At the r2SCAN + Boltzmann transport with a constant relaxation time level, Pt$_5$CdAs [#123] (r2SCAN-relaxed structure) (remark: this method missed its lab check on Hall coefficients for a constant mean free path) shows an ordinary weak-field Hall coefficient at 295 K (negative if electron-like) (field along a) of 2.90 ×10⁻¹⁰ m³/C, an ordinary weak-field Hall coefficient at 295 K (negative if electron-like) (field along c) of 1.33 ×10⁻¹⁰ m³/C and an ordinary weak-field Hall coefficient at 295 K (negative if electron-like) (averaged over directions) of 2.38 ×10⁻¹⁰ m³/C. According to HSE06 + Boltzmann transport with a constant relaxation time, YIrSi$_3$ [#107] (r2SCAN-relaxed structure) (remark: the same calculation in r2SCAN missed its lab check on Hall coefficients for a constant mean free path) has an ordinary weak-field Hall coefficient at 295 K (negative if electron-like) (field along a) of 0.399 ×10⁻¹⁰ m³/C, an ordinary weak-field Hall coefficient at 295 K (negative if electron-like) (field along c) of 1.66 ×10⁻¹⁰ m³/C and an ordinary weak-field Hall coefficient at 295 K (negative if electron-like) (averaged over directions) of 0.818 ×10⁻¹⁰ m³/C. At the r2SCAN + Boltzmann transport with a constant mean free path level, HfBi$_2$ [#58] (r²SCAN meta-GGA geometry, axes labelled b, a, c from longest to shortest) (remark: this method missed its lab check; without dispersion, so weakly bound layers or chains may lie too far apart; the mean Hall coefficient's sign depends on the scattering that is assumed; the bands' parts of the mean Hall coefficient nearly cancel, so unequal scattering could change even its sign; so anisotropic that a polycrystal's value can lie far from the mean) shows an ordinary weak-field Hall coefficient at 295 K (negative if electron-like) (field along a) of 35.4 ×10⁻¹⁰ m³/C, an ordinary weak-field Hall coefficient at 295 K (negative if electron-like) (field along b) of 21.6 ×10⁻¹⁰ m³/C, an ordinary weak-field Hall coefficient at 295 K (negative if electron-like) (field along c) of 1.33 ×10⁻¹⁰ m³/C and an ordinary weak-field Hall coefficient at 295 K (negative if electron-like) (averaged over directions) of 19.5 ×10⁻¹⁰ m³/C. At the HSE06 + Boltzmann transport with a constant mean free path level, Hf$_3$Ni$_7$ [#2] (relaxed using the r2SCAN functional, a the shortest axis and c the longest) (remark: the same calculation in r2SCAN missed its lab check) shows an ordinary weak-field Hall coefficient at 295 K (negative if electron-like) (averaged over directions) of 1.13 ×10⁻¹⁰ m³/C. At the HSE06 + Boltzmann transport with a constant mean free path level, Rh3Tl2S2 [R-3m] (r2SCAN structure) (remark: the same calculation in r2SCAN missed its lab check) shows an ordinary weak-field Hall coefficient at 295 K (negative if electron-like) (field along a) of 3.82 ×10⁻¹⁰ m³/C, an ordinary weak-field Hall coefficient at 295 K (negative if electron-like) (field along c) of 7.32 ×10⁻¹⁰ m³/C and an ordinary weak-field Hall coefficient at 295 K (negative if electron-like) (averaged over directions) of 4.99 ×10⁻¹⁰ m³/C. According to LAK + Boltzmann transport with a constant relaxation time, RhSi [#14] (relaxed using the r2SCAN functional, a the shortest axis and c the longest) (remark: the same calculation in r2SCAN missed its lab check on Hall coefficients for a constant mean free path) has an ordinary weak-field Hall coefficient at 295 K (negative if electron-like) (averaged over directions) of 22.5 ×10⁻¹⁰ m³/C. At the r2SCAN + Boltzmann transport with a constant relaxation time level, SrPdGa$_3$ [#63] (r²SCAN meta-GGA geometry, axes labelled b, a, c from longest to shortest) (remark: this method missed its lab check on Hall coefficients for a constant mean free path; a component's sign depends on the scattering that is assumed) shows an ordinary weak-field Hall coefficient at 295 K (negative if electron-like) (field along a) of 1.92 ×10⁻¹⁰ m³/C, an ordinary weak-field Hall coefficient at 295 K (negative if electron-like) (field along b) of -0.952 ×10⁻¹⁰ m³/C, an ordinary weak-field Hall coefficient at 295 K (negative if electron-like) (field along c) of -1.37 ×10⁻¹⁰ m³/C and an ordinary weak-field Hall coefficient at 295 K (negative if electron-like) (averaged over directions) of -0.136 ×10⁻¹⁰ m³/C. At the PBEsol + Boltzmann transport with a constant mean free path level, LuNiGe3 [Cmmm] (r2SCAN structure, axes c < a < b) (remark: the same calculation in r2SCAN missed its lab check; a component's sign depends on the scattering that is assumed; so anisotropic that a polycrystal's value can lie far from the mean) shows an ordinary weak-field Hall coefficient at 295 K (negative if electron-like) (field along a) of -0.601 ×10⁻¹⁰ m³/C, an ordinary weak-field Hall coefficient at 295 K (negative if electron-like) (field along b) of 3.50 ×10⁻¹⁰ m³/C, an ordinary weak-field Hall coefficient at 295 K (negative if electron-like) (field along c) of -2.82 ×10⁻¹⁰ m³/C and an ordinary weak-field Hall coefficient at 295 K (negative if electron-like) (averaged over directions) of 0.025 ×10⁻¹⁰ m³/C. According to PBEsol + Boltzmann transport with a constant mean free path, Li$_2$CuAs [#194] (r2SCAN-relaxed structure) (remark: the same calculation in r2SCAN missed its lab check; so anisotropic that a polycrystal's value can lie far from the mean) has an ordinary weak-field Hall coefficient at 295 K (negative if electron-like) (field along a) of -23.9 ×10⁻¹⁰ m³/C, an ordinary weak-field Hall coefficient at 295 K (negative if electron-like) (field along c) of 33.3 ×10⁻¹⁰ m³/C and an ordinary weak-field Hall coefficient at 295 K (negative if electron-like) (averaged over directions) of -4.83 ×10⁻¹⁰ m³/C. According to PBEsol + Boltzmann transport with a constant mean free path, Y$_5$S$_7$ [#12] (structure optimized with r2SCAN, axes chosen so that a > c > b) (remark: the same calculation in r2SCAN missed its lab check; a component's sign depends on the scattering that is assumed; so anisotropic that a polycrystal's value can lie far from the mean) has an ordinary weak-field Hall coefficient at 295 K (negative if electron-like) (averaged over directions) of -3.98 ×10⁻¹⁰ m³/C. According to LAK + Boltzmann transport with a constant relaxation time, Ti$_2$CS [#194] (r2SCAN-relaxed structure) (remark: the same calculation in r2SCAN missed its lab check on Hall coefficients for a constant mean free path) has an ordinary weak-field Hall coefficient at 295 K (negative if electron-like) (field along a) of -17.9 ×10⁻¹⁰ m³/C, an ordinary weak-field Hall coefficient at 295 K (negative if electron-like) (field along c) of -10.2 ×10⁻¹⁰ m³/C and an ordinary weak-field Hall coefficient at 295 K (negative if electron-like) (averaged over directions) of -15.3 ×10⁻¹⁰ m³/C. According to HSE06 + Boltzmann transport with a constant mean free path, NbPd2 [Immm] (r2SCAN structure, axes a < b < c) (remark: the same calculation in r2SCAN missed its lab check; the mean Hall coefficient's sign depends on the scattering that is assumed; so anisotropic that a polycrystal's value can lie far from the mean) has an ordinary weak-field Hall coefficient at 295 K (negative if electron-like) (field along a) of -0.828 ×10⁻¹⁰ m³/C, an ordinary weak-field Hall coefficient at 295 K (negative if electron-like) (field along b) of -1.29 ×10⁻¹⁰ m³/C, an ordinary weak-field Hall coefficient at 295 K (negative if electron-like) (field along c) of 1.00 ×10⁻¹⁰ m³/C and an ordinary weak-field Hall coefficient at 295 K (negative if electron-like) (averaged over directions) of -0.374 ×10⁻¹⁰ m³/C.